Calculated properties

## hydroxylated (0001) surface of α-Al2O3 at a bridging OH coverage of 15.3 nm⁻², band of the bend of OH bonded to two Al (2 modes per cell) at the reacting site after the step O-H* + SiH2Cl2 → O-SiH2Cl* + HCl, cell covering 1.4 square nanometres
DFT-PBEsol results
remark: such values missed their lab check in r2SCAN+rVV10; the product may have lower forms; less sure, as it couples to atoms that were held
harmonic freq. (intensity-weighted avg.): 825 cm⁻¹

## Ni_3 cluster on the bare buckled-dimer Ge(100) surface in its p(2×2) cell, best structure found, including reacted configurations
rev-vdW-DF2 results
remark: the same calculation in r2SCAN+rVV10 missed its lab check; an atom lies within the surface; it reacts with the surface, and a lower structure may well be missing; the program warned about an electronic state
per-atom atomization energy of the supported cluster, to free atoms and the bare surface: 4.46 eV

## RuH(PF2)(PF3)* fragmentation step giving RuH(PF2)* + PF3* on an Ru(0001) slab
r2SCAN+rVV10//rev-vdW-DF2 results
remark: this method puts whole depositions too far uphill
ΔE of reaction with adsorbates at infinite separation: -0.24 eV

## gaseous MoCp2(OMe)2, name: bis(cyclopentadienyl)dimethoxomolybdenum
ωB97X-D3(BJ) results
shortest distance from the central molybdenum atom to a ligand carbon atom: 2.258 Å
maximum centre-to-ligand Mo–C distance: 2.373 Å
central atom–ligand distance d(Mo–O): 2.011 Å
Cnt–Mo–Cnt angle (Cnt = cyclopentadienyl centroid): 138 degrees
minimum Cp–Mo–O angle: 104 degrees
∠(Cp–Mo–O)_max: 107 degrees

## polar orthorhombic (Pca21) ZrO2 with Ge on 6.25% of the cation sites, (111) film at -1% biaxial strain, one quasi-random Zr30Ge2O64 cell
DFT-PBEsol results
remark: not checked against measurements
average low-frequency dielectric constant at constant strain: 27.3
out-of-plane static relative permittivity of the film, strain-clamped: 29.6
average ion-clamped dielectric constant ε∞: 5.46
static dielectric tensor component ε11 at fixed strain, with 1 along the long axis a: 21.4
constant-strain static dielectric constant, b-axis component: 29.3
static dielectric constant parallel to the polarization axis c at constant strain: 31.3

## gas-phase dissociative electron attachment e⁻ + As(tBu)Cl2 → AsCl2 + tBu⁻
r2SCAN-D4//ωB97X-D3(BJ) results
remark: not checked against measurements
thermochemical threshold Eth(0 K): 2.41 eV

## the gas-phase dissociation Ge(SH)3 → Ge(SH)2 + SH
r2SCAN-D4//ωB97X-D3(BJ) results
remark: not checked against measurements
BDE at 0 K: 1.45 eV

## MoSi2 (I4/mmm), free-standing 0.59 nm thick (101) film, 6 atomic layers, both faces Si-terminated and cut 0.99 Å above the next Mo layer, with 7.4 H atoms/nm² adsorbed in an ordered layer on the top face
DFT (r2SCAN) results
remark: this method missed its lab check on elements' work functions
average work function of the top and bottom surfaces: 4.74 eV

## Mo(C6H6)(CO)3* fragmentation step giving Mo(C6H6)(CO)2* + CO* on an Mo(110) slab
r2SCAN+rVV10//rev-vdW-DF2 results
remark: the same calculation in rev-vdW-DF2 missed its lab check; it probably has a faster way to split
activation energy (Ea) relative to the adsorbed reactant state: 0.48 eV
apparent activation energy relative to the gas-phase reactant: -5.37 eV

## the fcc Cu(111) / fluorite AuAl2(110) junction, listed from the bottom up, matched at 14:3 surface cells, strained by up to 1.5%, each crystal's close-packed rows turned from the last one's by 4°
PBEsol + Landauer transport results
remark: the same calculation in r2SCAN missed its lab check on sharp joins of pure metals; an idealized interface
areal resistance: 0.640 fΩ m²
mean electron reflectance for upward incidence from the lower Cu: 49.8 %
average reflection probability of electrons arriving from the overlying AuAl2: 22.0 %
areal Landauer conductance: 0.5606 ×10¹⁵ S/m²

## Si substituting for Ni at the coincidence interface of NiAl(110) with bcc Ta(110), one solute atom per 0.70 nm², matched at 2:3 surface cells, rotated by 0°, Ta strained by 0.1% and 0.1%
DFT (r2SCAN) results
remark: this method missed its lab check; an idealized interface, with no sites tried inside the Ta; a lower, rearranged form isn't counted; the conductor would break within itself first
free-surface minus interface segregation energy per solute atom (Rice-Wang, negative = embrittling), with the solute on the NiAl fracture surface: -0.17 eV
shift in the work of separation per unit interface area due to segregation, for cleavage leaving the solute on NiAl: -0.04 J/m2

## the aqueous cleavage of the Si-N bond of SiH(NH2)2-NHSiH3 (a cluster model of hydrogen-rich nitride or polysilazane) by H3PO4, 3 further explicit waters, etchant at 1 mol/L, associative path
LC-ωPBE-D3(BJ)/SMD//B3LYP-D4 results
remark: this method missed its lab check
ΔG(separated reactants → reactant complex) at 25 °C: -5.8 kJ/mol
activation free energy from the separated reactants to the first transition state (Si–O bond formation) at 25 °C: -0.9 kJ/mol
ΔG for forming the first intermediate, an adduct, from the separate reactants at 25 °C: -37.7 kJ/mol
ΔG(TS2, 2 H transfers) vs. separated reactants at 25 °C: -25.0 kJ/mol
relative free energy at 25 °C of the adduct formed as the second intermediate, with the sum of the isolated reactants set to zero: -73.0 kJ/mol
Gibbs energy at 25 °C of the third activated complex (formation of the Si–O bond and transfer of hydrogen) taking the separated reactants as zero: -53.1 kJ/mol

## fcc Rh Σ3 [1-10] ATGB with (441)/(225) planes
PBEsol + Landauer transport results
remark: the same calculation in r2SCAN missed its lab check
areal resistance: 0.214 fΩ m²
average electron reflection coefficient, incident from the (441) grain: 32.5 %
average electron reflection coefficient, incident from the (225) grain: 33.8 %
areal Landauer conductance: 1.545 ×10¹⁵ S/m²

## bare AlN(10-10), band of the rock of CH3 bonded to N (the 2nd highest in wavenumber of 4 such; one mode per cell) at the reacting site after the step SiMe3(NMe2) → SiMe3* + NMe2*, cell covering 0.9 square nanometres
DFT-PBEsol results
remark: the product may have lower forms
harmonic frequency: 1101 cm⁻¹

## reaction Ti(CH3NCH2)(N(CH3)2)2(Cp)* → Ti(N(CH3)2)2(Cp)* + CH3NCH2* on Al-terminated γ-TiAl(110)
optB88-vdW//rev-vdW-DF2 results
remark: the same calculation in rev-vdW-DF2 missed its lab check; the program warned about an electronic state
activation energy (Ea) relative to the adsorbed reactant state: 0.41 eV

## H3O⁺-assisted cleavage of the Zr–O bond by HF in water for the ZrF3-OZr(OH)3 cluster model of ZrO2, 3 additional explicit water molecules, 1 M preassociated etchant, incoming ligand binds to the metal first
ωB97M-V/C-PCM//B3LYP-D4 results
remark: this method missed its lab check; the metal has fewer neighbors than in many solids, so may react far more easily than its film; the metal may hold too few waters; ωB97M-V's barriers on metals are below measured ones; forms with a further bridge, which can be much lower, were left out
activation free energy at 25 °C (largest rise from the reactants or any earlier minimum): 66.4 kJ/mol
log10 of the Eyring rate constant per bond (s⁻¹) at 25 °C and 1 M preassociated etchant: 1.2

## gas-phase dissociative electron attachment e⁻ + Ta(NEt)H3 → Ta(NEt)H2⁻ + H
CCSD(T)//ωB97X-D3(BJ) results
remark: not checked against measurements; a ground state's spin is unsure
thermochemical threshold Eth(0 K): 2.65 eV

## scission of chemisorbed SiH into H and Si adatoms on Si-terminated NiSi2(111)
harmonic transition-state theory on optB88-vdW//rev-vdW-DF2 results
remark: the same calculation in rev-vdW-DF2 missed its lab check on barriers; no saddle, and the path may rise further
200 °C forward rate constant, log10(k/s⁻¹): 11.8
300 °C forward rate constant, log10(k/s⁻¹): 12.0
400 °C forward rate constant, log10(k/s⁻¹): 12.2
log10 of the reverse rate coefficient in s⁻¹ per surface site at 300 °C, for unit coverages of the reacting species: 9.5

## bare Ru(0001) versus methylated amorphous SiO2 (a model of SiOCH), with 2.8 Si-CH3 and 1.4 OH per nm², initial uptake of bis(ethylcyclopentadienyl)ruthenium after the inhibitor (dimethylamino)trimethylsilane (100 Pa; a full layer wherever it stays), precursor pressure of 10 Pa
transition-state theory on optB88-vdW//r2SCAN+rVV10 (no better than guessing on published processes) results
remark: r2SCAN+rVV10 missed its lab check on sticking probabilities; first steps on ideal surfaces, not a film's selectivity; one patch of a glass that a learned potential made; the slab may have a lower form; this approach missed its lab check on selectivity; uptake on Ru(0001) is rough
log10 of the Ru(0001)/SiOCH uptake rate ratio at 150 °C: 21.1
log10 of the Ru(0001)/SiOCH uptake rate ratio at 250 °C: 16.0
log10 of the Ru(0001)/SiOCH uptake rate ratio at 350 °C: 12.6

## 4H-SiC (P63mc), Ag on Si's site, on the hexagonal site of Si, net spin 2 μB at charge -1 and 1 μB at charge -2
r2SCAN + one-dimensional multiphonon theory with HSE06 coupling results
remark: the spin is unsure; from an extrapolated curve; other routes probably dominate; such values missed their lab check badly, and real capture can be far faster
electron-capture cross section of the -1 charge state at room temperature, direct multiphonon process: 2.3e-20 cm²
direct MPE hole capture cross section at room temperature (initial charge -2): 1e-22 cm²

## monoclinic ZrO2, space group P21/c, doped with gallium (6.25% of cation sites) and containing 1.56% compensating oxygen vacancies, film constrained in plane to the (001) net of the polar phase, biaxially strained by -3%, own lowest-energy orientation, alloy modeled by one Zr30Ga2O63 SQS
DFT-PBEsol results
remark: not checked against measurements
average low-frequency dielectric constant at constant strain: 19.5
zero-frequency out-of-plane permittivity, strain-clamped, with the long axis along the film normal and an in-plane twofold axis: 16.7
average ion-clamped dielectric constant ε∞: 5.28
smallest principal static relative permittivity, strain-clamped: 16.4
intermediate principal clamped static permittivity ε^S: 20.3
largest principal static dielectric constant at fixed strain: 21.9

## amorphous InGaZnO4 of low density (5.53 g/cm³), Ga atom (bonded to 4 O; 2.46 Å from the defect) at interstitial H (charge +1; as a hydroxyl; nearest metals Ga at 2.5 Å, In at 2.7 Å, In at 2.7 Å, In at 2.8 Å and Zn at 3.1 Å)
LAK on r2SCAN geometries results
remark: such values missed their lab check; a learned potential made the glass
C_Q(⁷¹Ga): 13.1 MHz

## first intermediate in the aqueous cleavage of the Si-O bond of SiF3-OSi(OSiH3)3 (a cluster model of SiO2) by acid hydrolysis with H3O⁺, 3 further explicit waters, etchant at 1 mol/L, associative path; at this point: adduct
ωB97M-V/SMD//B3LYP-D4 results
Wiberg bond order (WBO) of the silicon–oxygen bond to the leaving group: 0.69
partial charge on the central Si from IAO population analysis: 2.05 e
IAO charge q(O) of the leaving atom: -1.01 e

## bixbyite yttrium oxide, substitutional Si on the O site
G0W0@r2SCAN + r2SCAN relaxation energies results
remark: an unsure finite-size correction; a charge may not be stable; the host's gap may be too narrow; not converged with the cell's size; not checked against measurements
(5+/6+) defect level above the top of the valence band: 2.26 eV

## the reaction CH3C(CH2)NC(CH2)N* → CH3CCH2* + CH2C(N)N* on Ni/Si-terminated NiSi(111)
rev-vdW-DF2 results
remark: not checked against measurements
ΔE of reaction with adsorbates at infinite separation: -0.71 eV

## MgO (Fm-3m), B on O's site, charge +3, B relaxed off the site, like an interstitial beside a vacancy, no free-carrier scattering, 1e20 defects/cm³
PBEsol (partly with r2SCAN force constants) + T-matrix and Boltzmann transport results
remark: the same calculation in r2SCAN missed its lab check on dopants that give free carriers
average mass-only phonon-defect scattering rate at 2 THz: 0.0040 ns⁻¹
average mass-only phonon-defect scattering rate at 3 THz: 0.019 ns⁻¹
average mass-only phonon-defect scattering rate at 4 THz: 0.056 ns⁻¹
average mass-only phonon-defect scattering rate at 6 THz: 0.22 ns⁻¹
average mass-only phonon-defect scattering rate at 8 THz: 0.32 ns⁻¹
average mass-only phonon-defect scattering rate at 12 THz: 12 ns⁻¹

## β-Si3N4(0001) with 6.0 NH2 and 6.0 NH per nm², surface N atom (bonded to 3 H and Si; donating an H bond to Br, donating an H bond to N; level with the adsorbate-free surface's top heavy atom) beside reacted HBr (split into Br (with no bond to the surface) and H (on N)), coverage 0.67 per nm²
HSE06 ΔSCF on r2SCAN+rVV10 geometries results
remark: its lab check passed, but had no case like this; other products may be lower
BE(N 1s) relative to E_vac of the surface prior to adsorption (single-line experimental calibration): 404.01 eV
N 1s chemical shift referenced to the substrate's own N 1s line: 3.57 eV

## gas-phase reaction Si(OCH3)3(CH2CH2CH3) + Si(OH)3(Si(OH)3) → Si(OCH3)2(Si(OH)3)(CH2CH2CH3) + Si(OH)3(OCH3), second reactant: a molecular model of an oxygen vacancy, which is an Si-Si bond; surface modeled: silica
ωB97X-D3(BJ) results
reaction entropy ΔSr (298 K, 1 bar): 1.0 J/(mol K)
zero-point energy correction to the reaction enthalpy: 0.4 kJ/mol

## titanium (Ti) (P63/mmc), N_i migration, at the highest-energy transition state for diffusion along [001], N coordinated by 5 Ti
DFT (r2SCAN) results
nearest N–Ti separation: 1.93 Å
shortest distance from N to any Ti site of the undistorted host lattice: 1.55 Å
jump length λ of the nitrogen atom: 1.66 Å

## pair of neutral Te and Os atoms in vacuum, different orbitals for different spins, lowest state found
scalar-relativistic CCSD(T) results
remark: unlike r2SCAN's
2M_S at R = 1.8 Å: 0.00
2M_S at R = 2 Å: 4

## [Y(H2O)8]3+ (solvent: water), square antiprismatic, spin multiplicity 1
ωB97M-V/SMD//B3LYP-D4 with no outer waters results
smallest WBI between Y and a coordinated water molecule: 0.31
largest Y–O(water) Wiberg bond index: 0.32

## disilicon dinitride oxide (Si2N2O) (Cmc21), complex of substitutional P on the Si site and substitutional B on the Si site, charge 0, atom: B with 3 N at 1.48 to 1.49 Å, part of the defect
r2SCAN ΔSCF results
remark: such values missed their lab check, which had only other elements
B 1s XPS chemical shift vs. B on the Si site (q = -1): 0.30 eV
initial-state B 1s binding-energy shift with respect to the B_Si defect with charge -1: 0.45 eV
core-hole screening contribution to the B 1s binding-energy shift with respect to substitutional B_Si with charge -1: -0.15 eV